Computed values

Crystal; Symmetry; System; Theory; Remark; Overall reaction energy per atom removed [eV]
glassy HfOF₂; -; reaction Hf* + 4 F* + 2 HBr(g) → Hf vacancy + HfF2Br2(g) + 2 HF(g) at a top Hf atom (originally bonded to 6 F), 1.39 nm² cell; ωB97M-V//r²SCAN+rVV10; "r2SCAN+rVV10 missed its lab check on which materials etch; one site of one small amorphous model"; 3.43
HfF₄ surface with (100) orientation; -; reaction Hf* + 4 F* + C2H6(g) → Hf vacancy + HfF3(C2H5)(g) + HF(g) at a top Hf atom (originally bonded to 6 F), 1.52 nm² cell; r²SCAN+rVV10; this method missed its lab check on which materials etch; 5.99
MgCl₂ surface with (101̄4) orientation; -; reaction Mg* + 2 Cl* + 2 CO(g) → Mg vacancy + MgCl2(CO)2(g) at a top Mg atom (originally bonded to 5 Cl), 1.56 nm² cell; r²SCAN+rVV10; not checked against measurements; 2.44
InF₃ bulk phase; R-3c; etch reaction InF3(s) + 2 CH4(g) → InF(CH3)2(g) + 2 HF(g); HSE06-D3(BJ)//r²SCAN+rVV10; only r2SCAN+rVV10 has a lab check's verdict; 4.42
bulk ZrF4; C2/c; etch reaction ZrF4(s) + 3 HI(g) → ZrFI3(g) + 3 HF(g); RPBE//r²SCAN+rVV10; only r2SCAN+rVV10 has a lab check's verdict; 1.44
amorphous AlOF; -; reaction Al* + 3 F* + SiBr4(g) → Al vacancy + AlF2Br(g) + SiFBr3(g) at a top Al atom (originally bonded to 4 F and 2 O), in a rebuilt form of the surface, 1.39 nm² cell; RPBE//r²SCAN+rVV10; "r2SCAN+rVV10 missed its lab check on which materials etch; one site of one small amorphous model"; 2.78
fluorinated anatase TiO₂(101) surface bearing 10.3 F per nm²; -; reaction Ti* + 4 F* + HCl(g) → Ti vacancy + TiF3Cl(g) + HF(g) at a top Ti atom (originally bonded to 4 O and 2 F), 1.16 nm² cell; r²SCAN+rVV10; this method missed its lab check on which materials etch; 3.82
non-crystalline Al₂O₃ with 7.2 F atoms per square nanometre; -; reaction Al* + 3 F* + HCOOH(g) → Al vacancy + AlF2(HCOO)(g) + HF(g) at a top Al atom (originally bonded to 2 O and 2 F), 1.11 nm² cell; RPBE//r²SCAN+rVV10; "r2SCAN+rVV10 missed its lab check on which materials etch; one patch of a glass that a learned potential made; the surface is metastable, as it has a lower form"; 1.58
α-AlF3(01-12) at its fivefold site; -; reaction Al* + 3 F* + 2 HCl(g) → Al vacancy + AlFCl2(g) + 2 HF(g) at a top Al atom (originally bonded to 5 F), 1.92 nm² cell; ωB97M-V//r²SCAN+rVV10; r2SCAN+rVV10 missed its lab check on which materials etch; 5.89
β-Ga₂O₃(010) slab with a fluorinated surface holding 11.6 F per nm²; -; reaction Ga* + 3 F* + CH3CN(g) → Ga vacancy + GaF3(CH3CN)(g) at a top Ga atom (originally bonded to 3 F and 2 O), 1.37 nm² cell; RPBE//r²SCAN+rVV10; "not checked against measurements; the surface is metastable, as it has a lower form"; 1.34
ScF3(100) at its sixfold site; -; reaction Sc* + 3 F* + Al(CH3)3(g) → Sc vacancy + ScF2(CH3)(g) + AlF(CH3)2(g) at a top Sc atom (originally bonded to 6 F), 1.62 nm² cell; HSE06-D3(BJ)//r²SCAN+rVV10; "r2SCAN+rVV10 missed its lab check on which materials etch; includes a rearrangement of the surface; the vacancy's form may be peculiar to r2SCAN+rVV10"; 5.56
YF3(010); -; reaction Y* + 3 F* + 2 pyridine(g) → Y vacancy + YF3(py)2(g) (py = pyridine) at a top Y atom (originally bonded to 8 F), 1.66 nm² cell; RPBE//r²SCAN+rVV10; not checked against measurements; 1.67
bare monoclinic HfO2(-111); -; reaction Hf* + 4 iPrOH(g) → Hf vacancy holding 4 H + Hf(OiPr)4(g) at a top Hf atom (originally bonded to 6 O), 1.31 nm² cell; HSE06-D3(BJ)//r²SCAN+rVV10; "r2SCAN+rVV10 missed its lab check on which materials etch; the last uptake includes an O atom's return to its site"; -0.56
MgF₂ surface with (110) orientation; -; reaction Mg* + 2 F* + Hhfac(g) → Mg vacancy + MgF(hfac)(g) + HF(g) at a top Mg atom (originally bonded to 5 F), 1.58 nm² cell; HSE06-D3(BJ)//r²SCAN+rVV10; r2SCAN+rVV10 missed its lab check on which materials etch; 5.02
NiCl₂ surface with (101̄4) orientation; -; reaction Ni* + 2 Cl* + 2 N2H4(g) → Ni vacancy + NiCl2(N2H4)2(g) at a top Ni atom (originally bonded to 5 Cl), 1.44 nm² cell; ωB97M-V//r²SCAN+rVV10; "not checked against measurements; another spin state is close in energy"; 0.94
CdF₂ bulk phase; Fm-3m; etch reaction CdF2(s) + 2 Hhfac(g) → Cd(hfac)2(g) + 2 HF(g); HSE06-D3(BJ)//r²SCAN+rVV10; only r2SCAN+rVV10 has a lab check's verdict; 1.78
bulk Sc2O3; Ia-3; etch reaction 1/2 Sc2O3(s) + 3 HCOOH(g) → Sc(HCOO)3(g) + 1.5 H2O(g); ωB97M-V//r²SCAN+rVV10; only r2SCAN+rVV10 has a lab check's verdict; 0.82
CoCl₂ bulk phase; R-3m; etch reaction CoCl2(s) + 2 HI(g) → CoI2(g) + 2 HCl(g); RPBE//r²SCAN+rVV10; only r2SCAN+rVV10 has a lab check's verdict; 0.33
fluorinated monoclinic ZrO2(-111), with 18.0 F per nm²; -; reaction Zr* + 4 F* + TMEDA(g) → Zr vacancy + ZrF4(TMEDA)(g) (TMEDA = tetramethylethylenediamine) at a top Zr atom (originally bonded to already come out onto the surface, 6.4 Å from its site, and has 6 F), in a rebuilt form of the surface, 1.33 nm² cell; RPBE//r²SCAN+rVV10; "not checked against measurements; the surface has many rebuilt forms, and lower ones may exist; the surface is metastable, as it has a lower form"; 0.00
bare wz-ZnO(101̄0); -; reaction Zn* + 2 HCl(g) + CH3CN(g) → Zn vacancy holding 2 H + ZnCl2(CH3CN)(g) at a top Zn atom (originally bonded to 3 O), 1.34 nm² cell; ωB97M-V//r²SCAN+rVV10; not checked against measurements; -1.85
LaF₃ surface with (0001) orientation; -; reaction La* + 3 F* + 3 CH3COOH(g) → La vacancy + La(CH3COO)3(g) + 3 HF(g) at a top La atom (originally bonded to 9 F), 1.33 nm² cell; ωB97M-V//r²SCAN+rVV10; r2SCAN+rVV10 missed its lab check on which materials etch; 6.11
MnCl2(10-14); -; reaction Mn* + 2 Cl* + PMe3(g) → Mn vacancy + MnCl2(PMe3)(g) at a top Mn atom (originally bonded to 5 Cl), 1.58 nm² cell; r²SCAN+rVV10; not checked against measurements; 1.65
bare bixbyite Y₂O₃(111) surface; -; reaction Y* + 3 HCl(g) + pyridine(g) → Y vacancy holding 3 H + YCl3(py)(g) (py = pyridine) at a top Y atom (originally bonded to 5 O), 1.94 nm² cell; r²SCAN+rVV10; not checked against measurements; -1.86
SnF4(001); -; reaction Sn* + 4 F* + H(Me2amd)(g) → Sn vacancy + SnF3(Me2amd)(g) + HF(g) (Me2amd = N,N'-dimethylacetamidinate) at a top Sn atom (originally bonded to 6 F), 1.65 nm² cell; HSE06-D3(BJ)//r²SCAN+rVV10; r2SCAN+rVV10 missed its lab check on which materials etch; 3.34
ZnF₂ surface with (110) orientation; -; reaction Zn* + 2 F* + 2 HBr(g) → Zn vacancy + ZnBr2(g) + 2 HF(g) at a top Zn atom (originally bonded to 5 F), 1.65 nm² cell; rev-vdW-DF2//r²SCAN+rVV10; r2SCAN+rVV10 missed its lab check on which materials etch; 1.56
(011̄2) GaF₃ with one additional GaF₃ unit; -; reaction Ga* + 3 F* + 2 HCl(g) → GaFCl2(g) + 2 HF(g) at the added Ga atom (originally bonded to 6 F), 2.01 nm² cell; rev-vdW-DF2//r²SCAN+rVV10; r2SCAN+rVV10 missed its lab check on which materials etch; 1.39
adatom on Co(0001); -; reaction Co* + 2 HCl(g) + PMe3(g) → CoCl2(PMe3)(g) + H2(g) at the added Co atom (originally bonded to 3 Co), 1.31 nm² cell; RPBE//r²SCAN+rVV10; "not checked against measurements; another spin state is close in energy"; -1.08
crystalline Cu; Fm-3m; etch reaction Cu(s) + HI(g) + PMe3(g) → CuI(PMe3)(g) + 0.5 H2(g); RPBE//r²SCAN+rVV10; only r2SCAN+rVV10 has a lab check's verdict; -0.80
β-ZrF₄ (100) surface; -; reaction Zr* + 4 F* + 2 iPrOH(g) → Zr vacancy + ZrF2(OiPr)2(g) + 2 HF(g) at a top Zr atom (originally bonded to 6 F), 1.54 nm² cell; rev-vdW-DF2//r²SCAN+rVV10; r2SCAN+rVV10 missed its lab check on which materials etch; 3.28
In₂O₃ bulk phase; Ia-3; etch reaction 1/2 In2O3(s) + 3 HCl(g) + PEt3(g) → InCl3(PEt3)(g) + 1.5 H2O(g); ωB97M-V//r²SCAN+rVV10; "only r2SCAN+rVV10 has a lab check's verdict; the last uptake includes an O atom's return to its site"; -1.82